First-principles data

When NaFeSn (P6_3/mmc) is calculated with PBE (remark: not the ground state), the E_f is 0.29 eV per atom.
We ran vdW-DF-cx on Zr2Mo3C3Sn2 (P3m1) and found that its E_f is 0.48 eV per atom.